Q: What does r2SCAN give for SrVO3 (C2221)?
A: The formation energy from the elements is -3.0 eV atom⁻¹.

Q: What does r2SCAN+rVV10 give for Rb3AgAu3 (Cmcm, orthorhombic)?
A: The volume per atom is 31 Å^3/atom.

Task: estimate the r2SCAN+rVV10 result for rock salt lanthanum bismuthide.
Answer: mass density 7.94 g/cm^3, cohesive energy 4.69 eV atom⁻¹ and density of states at the Fermi energy 0.078 per eV per atom

Task: estimate the r2SCAN+rVV10 result for aluminum monotelluride (AlTe) (P63/mmc, hexagonal).
Answer: volume per atom 31 Å^3/atom

Task: estimate the HSE06 result for Mg2CdTe3 (P42/mmc, tetragonal).
Answer: magnetization M 0.0 μ_B/atom

Task: estimate the r2SCAN result for Tb4CuAl12 (Im-3m, cubic).
Answer: mass density 5.34 g/cm^3, formation energy ΔE_cp relative to the most competing phases 29 meV atom⁻¹ and density of states at the Fermi energy 0.31 per eV per atom

Task: estimate the r2SCAN result for Ba3GaBi3PF2 (Pma2, orthorhombic).
Answer: spectral width of the transparent region above the lowest plasmon frequency 0.00 eV, spectral bandwidth of optical hyperbolicity 1.34 eV, chroma C* 20, CIELAB lightness 60, a* 19 and CIELAB b* 4

Q: What does r2SCAN+D4 with the gap of HSE06, with independent particles give for Cd3Se4 (P-421m, tetragonal) (gap: HSE06, wavelength: 193, period: 100, width: 30, height: 150)?
A: The film refractive index at 193 nm is 2.02 and the extinction coefficient κ of the film at a wavelength of 193 nm is 1.65.